First-principles data

CO2 adsorbed on the bare (110) facet of W, coverage 0.88 per nm², intact | r²SCAN+rVV10 (remark: at best metastable, as a reacted form is lower in r2SCAN+rVV10) | length of the shortest adsorbate-to-surface C-W bond 2.10 Å | length of the shortest adsorbate-to-surface O-W bond 2.10 Å | largest change in d(C–O) from the free to the adsorbed molecule 0.234 Å
layered hexagonal GaN doped with 4.17 cat% B, held flat, clamped to the wurtzite phase's (0001) plane at -3% biaxial strain, one quasi-random Ga46B2N48 cell | r2SCAN meta-GGA (remark: not checked against measurements) | a-axis length 3.063 Å | unit-cell edge c 6.021 Å
F-43m 3C-SiC with Bi impurities filling 3.7% of the C sites (N_Bi = 1.8×10²¹ cm⁻³), periodic array of neutral dopants, at the undoped r2SCAN lattice, no spin-orbit coupling | HSE06 on r²SCAN geometries (remark: not checked against measurements; the valence band edge is ill-defined) | calculated mean energy of the Bi p level in the gap (above the valence band edge) 0.71 eV | calculated bottom of the Bi p level in the gap (above the valence band edge) 0.57 eV | calculated top of the Bi p level in the gap (above the valence band edge) 0.81 eV | electron filling of the bismuth p level in the bandgap 100 % | share on Bi of the Bi p level in the gap 31 %
gaseous RuHF⁺, quartet, cation of: fluorohydridoruthenium | ωB97X-D3(BJ) | Hirshfeld charge on Ru 1.06 e | Hirshfeld charge on H 0.05 e | Hirshfeld charge on F -0.11 e | Ru Hirshfeld spin population 2.71 | H Hirshfeld spin population -0.03 | F Hirshfeld spin population 0.32
amorphous form of InGaZnO4, O atom (bonded to 1 In, 1 Ga and 2 Zn; to 2 In and 2 Zn without the defect; 1.78 Å from the defect) at an O vacancy holding one H (charge -1; as H on metal; the missing O was bonded to 2 In and 1 Zn; nearest metals In at 2.0 Å, In at 2.1 Å, Zn at 2.4 Å, Ga at 2.8 Å and Ga at 2.9 Å) | r2SCAN meta-GGA (remark: such values missed their lab check; a learned potential made the glass; metals trap two of the electrons, and in HSE06 such forms are almost never as stable as charge +1) | NQCC C_Q for ¹⁷O 2.22 MHz | η (EFG) 0.12
an isolated pair of neutral Re and Pb atoms, lowest electronic state found, relative to the separate atoms | scalar-relativistic r²SCAN (remark: not checked against measurements; lacks spin-orbit coupling, which matters here) | interatomic potential at 1.2 Å 149.1 eV | interatomic potential at 1.3 Å 98.37 eV | interatomic potential at 1.4 Å 65.29 eV | interatomic potential at 1.5 Å 42.91 eV | interatomic potential at 1.6 Å 28.15 eV | interatomic potential at 1.8 Å 10.78 eV
hydroxylated (-111) surface of monoclinic ZrO2, with 4.5 bridging OH groups per nm², reaction O-H* + butanal → O-(butanal·H)*, 1.33 nm² cell | HSE06-D3(BJ)//r²SCAN+rVV10 (remark: r2SCAN+rVV10 missed its lab check on barriers; includes a rearrangement of the surface) | barrier height measured from the adsorbed state 0.56 eV
Si-Cl cleavage by H2O(l) in SiCl2(OH)-Cl, 3 further explicit waters, in pure water, associative path | ωB97M-V/SMD//B3LYP-D4 (remark: this method missed its lab check) | gas-phase electronic contribution to the activation free energy at 25 °C 30.3 kJ mol⁻¹ | solvation part of ΔG_act (continuum model, T = 25 °C) -47.0 kJ mol⁻¹ | zero-point vibrational energy (ZPVE) contribution to the Gibbs energy of activation at 25 °C 7.4 kJ mol⁻¹ | thermal enthalpy part of the Gibbs energy barrier at 25 °C 1.2 kJ mol⁻¹ | entropic component of the activation free energy (−TΔS, 25 °C) 41.9 kJ mol⁻¹
AbA/CaC/AcA-stacked 3-layer WS2, sites lettered from the bottom, anions in capitals | r²SCAN+rVV10 (remark: not checked against measurements) | CBM weight on layer 2 from the bottom 52 % | CBM weight on layer 3 from the bottom 33 %
amorphous SiO2 with one OH group to six Si (modelled as Si36O75H6), reaction Si-OH + HCl → Si-Cl + H2O of one molecule with one Si-OH bond, at one 1.62 Å bond picked as typical, with the attacked Si bonded to 4 O, and the leaving O to 1 H and 1 Si at an angle of 115° to the bond | r²SCAN+rVV10 (remark: not checked against measurements; the glass is a bond-switching model) | energy of the molecular precursor state relative to the gas-phase molecule plus the empty glass -0.14 eV
rutile TiO2 with 1 Ti replaced by Sn in a supercell of 8 formula units, (101) film clamped to the lattice of IrO2, space group P-1 | r²SCAN+rVV10 (remark: not checked against measurements; for one orientation of the dopants) | calculated band gap E_g 2.3 eV
gas-phase dissociation TaCl3(OEt) → TaCl2(OEt) + Cl | B2GP-PLYP-D3(BJ)//ωB97X-D3(BJ) (remark: not checked against measurements) | energy required to break the bond at T = 0 K 4.33 eV
baddeleyite-type hafnium oxide, (C_O + H_i) complex, charge -1, at a 4-fold site of O, C1 symmetry, atom: the defect's C, with 1 H, 4 Hf and 3 O as neighbours | r2SCAN meta-GGA | highest local vibrational mode (LVM) frequency with only this atom allowed to move 1019 cm^-1 | Einstein wavenumber along the intermediate principal axis (all other atoms fixed) 727 cm^-1 | Einstein wavenumber along the softest principal axis (all other atoms fixed) 571 cm^-1
Si(nPr)Cl3 adsorbed on bare RuO2(110), coverage 0.85 per nm², intact | vdW-DF2 (remark: the same calculation in r2SCAN+rVV10 missed its lab check; at best metastable, as a reacted form is lower in r2SCAN+rVV10) | adsorption energy, negative when adsorption is favourable -1.08 eV
SiO2(101) surface (α-cristobalite) bearing 4.9 OH/nm² as single silanols, reaction O-AlMe2* + H2O + H2O → O-AlMe(OH)* + CH4 + H2O (co-reactant's ligand exchange; following O-H* + AlMe3 → O-AlMe2* + CH4; the grafted Al is bonded to one O and one OH of the surface), 1.63 nm² cell | r²SCAN+rVV10 | Al-O internuclear distance across the new bond in the optimized product structure 1.75 Å
coincidence interface of Cu(111) with N-terminated WC-type TaN(0001), matched at 4:3 surface cells, rotated by 30°, TaN strained by -0.6% and -0.6% | r²SCAN+rVV10 (remark: the same calculation in r2SCAN missed its lab check; an idealized interface; the parted face is only metastable) | interfacial work of adhesion 3.08 J m⁻²
dissociative attachment of a free electron to MoH4 (gas phase, products MoH3⁻ and H) | PBE0-D3(BJ)//ωB97X-D3(BJ) (remark: not checked against measurements) | reaction threshold energy from thermochemistry at 0 K 1.24 eV
amorphous Ga-Zn oxide (Ga:Zn = 1:2), O atom (bonded to 1 Ga and 2 Zn; 2.82 Å from the defect) at interstitial H (charge +1; as a hydroxyl; nearest metals Zn at 2.5 Å, Zn at 2.7 Å, Zn at 2.8 Å, Ga at 2.8 Å and Ga at 3.1 Å) | LAK on r²SCAN geometries (remark: such values missed their lab check; a learned potential made the glass; includes a lasting rearrangement of the glass) | NQCC C_Q for ¹⁷O 4.73 MHz
amorphous Si2N2O network, reaction Si-O + H2O → Si-OH + H-O of one molecule with one Si-O bond, at one 1.64 Å bond picked as typical, with the attacked Si bonded to 1 O and 3 N, and the leaving O to 2 Si at an angle of 114° to the bond, in the product | r²SCAN+rVV10 (remark: a learned potential made the glass; other bonds change too; the attacked bond doesn't fully break) | Bader effective charge of the Si being attacked 3.14 e | Bader charge on the leaving O atom -1.57 e | Bader effective charge of the O atom originating from the molecule -1.45 e | net Bader charge on the transferring H 0.69 e
nitrided SiO2 on the (11-20) face of 4H-SiC, Si atom (bonded to 1 O at 1.65 Å, 1 N at 1.79 Å and 2 C at 1.80 to 1.92 Å; 1.8 Å from the defect's centre; 0.7 Å into the 4H-SiC from the interface) at a C dangling bond (backed by three Si) (charge -1; 0.7 Å into the 4H-SiC from the interface) in a stack | PBEsol ΔSCF on HSE06 geometries (remark: atoms' shifts narrowly missed their lab check; one small model of the interface; the frozen core made Si's shifts 12% too large in test molecules) | Si 2p core-level shift relative to the same atom in the defect-free structure -1.01 eV | Si 2p core-level shift in the initial-state approximation, with respect to the same atom in the absence of the defect -0.96 eV | ΔE_B^final(Si 2p), screening term only, vs. the same atom without the defect -0.05 eV
aqueous cleavage of the Si-N bond of Si(SiH3)(NH2)2-NHSiH3 (a cluster model of silicon-rich nitride) by F⁻, 3 further explicit waters, etchant at 1 mol/L, associative path | ωB97M-V/SMD//B3LYP-D4 (remark: this method missed its lab check) | Gibbs free energy of the reactant complex relative to the separated reactants at 25 °C 26.4 kJ mol⁻¹ | G_rel of the 1st TS (forming Si–F bond, 25 °C, zero at separated reactants) 58.8 kJ mol⁻¹ | G(first intermediate, adduct) − G(separated reactants) at 25 °C 34.8 kJ mol⁻¹ | ΔG(separated reactants → adduct Int2) at 25 °C 66.6 kJ mol⁻¹ | ΔG_PC relative to isolated reactants (T = 25 °C) 10.5 kJ mol⁻¹
adsorbed SiCl2 on the Ru/Si-terminated (110) surface of CsCl-type RuSi | detailed balance with unit sticking on rev-vdW-DF2 (remark: this method missed its lab check on binding energies) | log10(k_des/s⁻¹) at 200 °C -9.3 | log10(k_des/s⁻¹) at 300 °C -4.8 | log10(k_des/s⁻¹) at 400 °C -1.6
amorphous Si3N4 with 4.3 NH2 and 4.3 NH per nm², butyltrihydroxysilane adsorbed, 1.16 nm² cell | optB88-vdW//r²SCAN+rVV10 (remark: not checked against measurements; one patch of a glass that a learned potential made; the slab has a lower form) | E_ads of the molecule (negative = bound) -1.54 eV
reaction C2H6(g) → 2 CH3(g), parent molecule: ethane | PBE0-D3(BJ)//ωB97X-D3(BJ) (remark: not checked against measurements) | energy required to break the bond at T = 0 K 3.75 eV